First-principles data

We ran DFT-PBEsol on a sheet of W2MoS3Se3 (remark: doubtful) and found that its CBM depth below vacuum is 3.60 eV. When the (110) surface of rock-salt TaC [Fm-3m] (11.0 Å film) is calculated with DFT (r2SCAN), the nearest-neighbor distance averaged over all atoms is 2.173 Å, the film thickness (nucleus to nucleus) is 9.472 Å and the shortest interatomic distance d_min is 2.092 Å.